Calculated properties

crystal & system & functional & remark & result \\
\hline
chlorinated monoclinic HfO2(-111), with 2.3 terminal Cl and 6.9 bridging Cl per nm² & O atom (bonded to H and C, and to Hf of the surface; donating an H bond to Cl) of intact adsorbed MeOH, coverage 0.76 per nm² & r²SCAN+rVV10 & - & bond length O-H 0.98 Å; bond length O-C 1.44 Å; bond length O-Hf (to the surface) 2.46 Å; hydrogen-bond length from H to its acceptor (donated to Cl) 2.21 Å; height above the adsorbate-free surface's top heavy atom 0.4 Å \\
(0001) face of wurtzite-structure ZnO after hydroxylation, carrying 5.6 OH bridges per nm² & O atom (in C2H7OSn; bonded to H and Sn, and to Zn of the surface; donating an H bond to O) of the adsorbed product of the step O-SnMe3* + H2O → O-SnMe2(OH)* + CH4 (earlier: SnMe4 binds at O-H and loses Me as CH4), surface coverage 0.92 nm⁻² & r²SCAN+rVV10 & the slab has an unscreened polarization field; the product may have lower forms & bond length O-H 1.03 Å; bond length O-Sn 2.02 Å; bond length O-Zn (to the surface) 2.03 Å; hydrogen-bond length from H to its acceptor (donated to O) 1.53 Å; height above the adsorbate-free surface's top heavy atom 0.7 Å \\
OH-terminated α-cristobalite SiO2(101) bearing 4.9 single Si–OH groups per square nanometer & surface O atom (bonded to H and Si, and to Zn of the adsorbate; 0.1 Å above the adsorbate-free surface's top heavy atom) beside the adsorbed product of the step O-ZnCl* + H → O-Zn* + HCl (earlier: ZnCl2 binds at O-H and loses Cl as HCl), surface coverage 0.61 nm⁻² & r²SCAN+rVV10 & the product may have lower forms & bond length O-H 0.96 Å; bond length O-Si 1.66 Å; bond length O-Zn (to the adsorbate) 2.24 Å \\